Calculated properties

YIr4Sn6 (space group I-42m); r²SCAN; interband ε2 (0.5 eV): 19; interband ε2 (0.75 eV): 16; interband ε2 (1 eV): 18; interband ε2 (1.25 eV): 9.7; interband ε2 (1.5 eV): 8.3; interband ε2 (2 eV): 12
Sc4TiN4 (space group I4/m); r²SCAN; interband ε2 (3 eV): 3.3; interband ε2 (5 eV): 4.4
VMo2Al (space group P42/mmc); r²SCAN; interband ε2 (0.5 eV): 90; interband ε2 (0.75 eV): 78; interband ε2 (1 eV): 55; interband ε2 (1.25 eV): 48; interband ε2 (1.5 eV): 39; interband ε2 (2 eV): 31
PdRhTe6 (space group R-3); r2SCAN+rVV10; interband ε2 (3 eV): 14; interband ε2 (5 eV): 3.6
BaPb2As2 (space group R-3m); r2SCAN+rVV10; interband ε2 (0.5 eV): 1.7; interband ε2 (0.75 eV): 2.0; interband ε2 (1 eV): 1.9; interband ε2 (1.25 eV): 4.3; interband ε2 (1.5 eV): 7.6; interband ε2 (2 eV): 11
Ir2WAl (space group P4/mmm); r²SCAN; interband ε2 (0.5 eV): 14; interband ε2 (0.75 eV): 12; interband ε2 (1 eV): 12; interband ε2 (1.25 eV): 18; interband ε2 (1.5 eV): 20; interband ε2 (2 eV): 23
Hf2Zr3TiN6 (space group C2/m); r²SCAN; interband ε2 (3 eV): 1.6; interband ε2 (5 eV): 4.2
BaInAl (space group C2/m); r²SCAN; interband ε2 (0.5 eV): 24; interband ε2 (0.75 eV): 21; interband ε2 (1 eV): 24; interband ε2 (1.25 eV): 28; interband ε2 (1.5 eV): 31; interband ε2 (2 eV): 29
Ti2Ni2Rh (space group P4/mbm); r²SCAN; interband ε2 (3 eV): 26; interband ε2 (5 eV): 9.2
Sr5Zn2Sn5 (space group C2/m); r²SCAN; interband ε2 (0.5 eV): 33; interband ε2 (0.75 eV): 23; interband ε2 (1 eV): 29; interband ε2 (1.25 eV): 32; interband ε2 (1.5 eV): 22; interband ε2 (2 eV): 15
Ba2Zn17 (space group R-3m); r²SCAN; interband ε2 (3 eV): 12; interband ε2 (5 eV): 3.6
LaNiAs2 (space group P4/nmm); r²SCAN; interband ε2 (3 eV): 7.7; interband ε2 (5 eV): 6.9